First-principles data

Sc₂Ti₂Ni₈AlGa₃ (Cm, no. 8) by HSE06 → density of states within about 0.4 eV of the Fermi energy 0.518 states/eV per atom
Cs₂AcYS₄ (P2/m, no. 10), As-on-S substitution (next to 2 Ac and 1 Y), 1 in every 16 substituted by DSH → computed energy of the lowest unoccupied state relative to the highest occupied state 1.916 eV, net spin magnetic moment per cell 1 Bohr magnetons, largest single-site spin moment (m_max) 0.581 Bohr magnetons
LuPb2 (I4/mmm), (101) surface, 3.6 Å film by PET-MAD-S 1.6 (machine-learned potential) → surface energy 0.53 J m-2
Sb₄Te₂Se (C2/m, no. 12) by r²SCAN+D3(BJ) → unit cell dimension a 7.332 Å, unit-cell parameter b 4.233 Å, unit cell dimension c 27.99 Å
La5AuSn2 (Pbam) by BEEF-vdW → computed electronic band gap 0.00 eV
WMo₈ (I4/mmm, no. 139), neutral Mo vacancy (next to 8 Mo), in the tungsten-rich limit, using a cell of 27 atoms by HSE06 (remark: doubtful: it includes the strain energy of another functional's geometry) → formation energy 3.79 eV
WRu₂Ir (Cmcm, no. 63) by r2SCAN → Debye temperature from elastic constants 479.4 K
BaTiNiAs₂, thin film exposing the (100) face, ~12 Å thick, outermost Ti replaced by Zr by HSE06 (remark: doubtful) → computed direct band gap 0.557 eV
TiCoSi4 (R-3m), (11-20) surface, 7.2 Å film by r2SCAN → density of states within about 0.2 eV of the Fermi energy 0.612 states/eV per atom
TiNi6Ge6 (P6/mmm), (10-11) surface, 3.8 Å film by PBEsol → mean nearest-neighbor separation 2.304 Å, extent of the slab's atomic coordinates along the surface normal 4.175 Å, minimum distance between any two atoms 2.229 Å
Sr₂Au₄InGa₃ (P-4m2, no. 115), neutral Ga vacancy (4-fold site), 30-atom supercell, referenced to the pure elements by PBEsol → formation energy 1.17 eV
quaternary Heusler CrFeCoGe (F-43m), (110) surface, 4.0 Å film by r2SCAN (remark: doubtful) → vacuum work function 4.43 eV
KSnF₃(10-11) surface (R-3, no. 148), 21.4 Å thick film by HISS → computed direct band gap 5.056 eV
Rb2MgClBr3 (Immm), (100) surface, 5.0 Å film by PBEsol → computed electronic band gap 3.82 eV
Ti₂TaGe(110) surface (P4/mmm, no. 123), 11.7 Å thick film by HSE12+SOC → vacuum work function 4.62 eV
Ca₂NH (R-3m, no. 166), neutral Ca vacancy, periodic cell with 28 atoms by r2SCAN → net spin magnetic moment per cell 2 Bohr magnetons, largest single-site spin moment (m_max) 0.561 Bohr magnetons
GeS₂ (I-42d, no. 122), Rh-on-Ge substitution, 1 in every 10 substituted by PET-OMat-S (machine-learned potential) → energy of substitution 1.82 eV
Rb₂CdPb (Cmcm, no. 63), neutral Rb self-interstitial, 32-atom supercell, referenced to the pure elements by r²SCAN+rVV10 (remark: doubtful: it includes the strain energy of another functional's geometry) → formation energy 0.75 eV
Li₃SbNi₂O₆(010) surface (C2/m, no. 12), 8.9 Å thick film by HISS → computed electronic band gap 4.85 eV
Sc₂Te₃ (R-3c, no. 167) by PBEsol → unit cell dimension a 7.144 Å, unit cell dimension c 19.80 Å, ρ 5.382 g/cm³, mean nearest-neighbor separation 2.872 Å, minimum distance between any two atoms 2.872 Å [experiment: Sc2Te3 (Sc2Te3 type, rhombohedral, R-3m): density 5.26 g/cm³ (298 K)]
WRuNi₂(100) surface (I-4m2, no. 119), 5.5 Å thick film by PET-OMat-S (machine-learned potential) → surface energy 2.81 J m-2
B2 PtAl(110) surface, 4.3 Å thick film by PBEsol → surface energy 1.35 J m-2
ScCuIn (P6₃/mmc, no. 194), neutral In vacancy, 36-atom supercell, referenced to the pure elements by BEEF-vdW (remark: doubtful: it includes the strain energy of another functional's geometry) → formation energy 1.74 eV
Hg₂Zn₂S₃Se (Cm, no. 8) by r2SCAN → bulk modulus K 64 GPa
Y2Sc3InN6 (P2/m), C substituting for N (next to 4 Sc and 2 Y), 1 in 12 by r²SCAN+D3(BJ) → computed maximum bandgap in the neighbourhood of the Fermi energy 0.560 eV, computed energy of the lowest unoccupied state relative to the highest occupied state 0.000 eV
Na₃CrSiCO₇ (P2₁/m, no. 11) by PBEsol (remark: doubtful) → hole conductivity effective mass (directional harmonic mean) 4.719 m0
Sr2Pd4BiSb (C2/c) by vdW-DF-C09 (remark: doubtful: it includes the strain energy of another functional's geometry) → ΔE_mix vs. Pmmn SrPd₂Bi and Pmmn SrPd₂Sb -0.372 meV atom⁻¹
NaLiZnO₂(100) surface (C2/m, no. 12), 21.1 Å thick film by PBEsol → surface energy 0.48 J m-2
TaPtS₂Se₂ (Cm, no. 8), nanosheet, 3 monolayers by HSE12s (remark: doubtful) → vacuum work function 4.76 eV
Cr₂Fe(010) surface (Fmmm, no. 69), 9.7 Å thick film by PBEsol+DMFT → largest long-lived d-shell local moment in the paramagnetic state 1.445 Bohr magnetons, max. instantaneous d moment 2.540 Bohr magnetons
Mg2CdZnO4 (Pm), neutral O vacancy (site 6 of 8), 64-atom cell by r²SCAN+rVV10 → computed maximum bandgap in the neighbourhood of the Fermi energy 1.364 eV, computed energy of the lowest unoccupied state relative to the highest occupied state 1.364 eV
In₄SSe₂Te₃ (Cm, no. 8), Bi-on-Te substitution (site 1 of 3), 1 in every 9 substituted by HSE06+D3(BJ) → energy of substitution 1.33 eV